r²SCAN+rVV10 gives Zr₂NiGeSi (C2/m) (+1.2% biaxial strain parallel to (001)) a density of states within about 0.2 eV of the Fermi energy of 0.526 states/eV per atom.

mBEEF predicts that Y₄AlSb₅ (I4/m) (fixed Y₄ScSb₅ cell) has a density of states within about 0.2 eV of the Fermi energy of 0.277 states/eV per atom.

SCAN predicts that ordered Ta₀.₆₂₅Nb₀.₃₇₅ (P4/mmm) (+1.5% biaxial strain parallel to (001)) has a density of states within about 0.2 eV of the Fermi energy of 1.487 states/eV per atom.

hybrid DFT (HSE06) gives TaNb4Mo5 (P4/mmm) (remark: doubtful) a density of states within about 0.2 eV of the Fermi energy of 0.535 states/eV per atom.

TASK gives Ni₃Co₃Ga₂ (Pmmm) (+1.2% biaxial strain parallel to (001)) a density of states within about 0.2 eV of the Fermi energy of 0.853 states/eV per atom, a spin polarization near EF of -65.24 % and a highest spin magnetic moment among all atomic sites of 1.800 μB.

MS-B86bl gives Sr2Pd4As3Pb (P-4m2) (-1.5% biaxial strain in the (110) plane) a density of states within about 0.2 eV of the Fermi energy of 0.521 states/eV per atom and a mean in-plane stress (negative in compression) of -1.706 GPa.

DFT (r2SCAN) gives Ag₂AuCu₅ (Amm2) a density of states within about 0.2 eV of the Fermi energy of 0.269 states/eV per atom.

DFT (PBEsol) predicts that V₃Mo₂Cr₄ (P-3m1) (sheared by +3% between the [1-100] and [11-20] axes) has a density of states within about 0.2 eV of the Fermi energy of 0.567 states/eV per atom, a strain energy of 3.251 meV atom⁻¹ and a shearing stress of 2.814 GPa.

optB86b-vdW predicts that Cu₂Ag (C2/m) has a density of states within about 0.2 eV of the Fermi energy of 0.293 states/eV per atom.

r²SCAN+rVV10 predicts that BaBiF₆ (R-3m) (under 2 GPa) has a density of states within about 0.2 eV of the Fermi energy of 0.433 states/eV per atom.

DFT (PBEsol) predicts that Ta₄RhFe₃ (P4/mmm) has a density of states within about 0.2 eV of the Fermi energy of 0.902 states/eV per atom, a spin polarization near EF of 37.90 %, a Hill-averaged shear modulus GH of 56.02 GPa, a Hill-averaged Young's modulus of 155.9 GPa, an elastic stiffness coefficient c11 of 313.1 GPa and an elastic stiffness coefficient c12 of 183.1 GPa.

DFT (LDA) gives Mn₃Fe₂Pt (P3m1) (remark: not the ground state) a density of states within about 0.2 eV of the Fermi energy of 1.690 states/eV per atom, a spin polarization near EF of 4.07 % and a highest spin magnetic moment among all atomic sites of 2.936 μB.